Simulation summary

| crystal | space group | system | functional | remark | result |
|---|---|---|---|---|---|
| alpha-quartz SiO2 | P3221 | Hf on Si's site next to a vacancy of O, charge 0 | r2SCAN meta-GGA | the vacancy's electrons may be shared out unevenly | QTAIM charge of a single Si atom 3.4 Å away from the defect centre 3.22 e; QTAIM charge of a single O atom 3.4 Å away from the defect centre -1.62 e; QTAIM charge of a single O atom 3.5 Å away from the defect centre -1.62 e; QTAIM charge of a single O atom 3.6 Å away from the defect centre -1.62 e; QTAIM charge of a single Si atom 3.7 Å away from the defect centre 3.23 e; QTAIM charge of a single Si atom 3.8 Å away from the defect centre 3.22 e |
| beta-Si3N4 | P63/m | interstitial Ag, charge +1, atom: Si with 4 N at 1.70 to 1.77 Å, 2.7 Å from the defect | r2SCAN meta-GGA | - | QTAIM atomic charge of Si in the ground state 3.07 e; change in Si Bader charge relative to the perfect crystal -0.01 e |
| H-capped Si(111) with H bonded 1:1 to the top-layer Si atoms | - | surface Si atom (bonded to 2 Si, and to 2 O of the adsorbate; 0.5 Å above the adsorbate-free surface's top heavy atom) beside intact adsorbed RuO4, coverage = 0.87/nm2 | r²SCAN on r²SCAN+rVV10 geometries | at best metastable, as a reacted form is lower; a bond of the surface opens | Q_Bader of Si (ground state) 1.50 e; Si Bader charge (core-hole state, incl. hole charge) 0.75 e |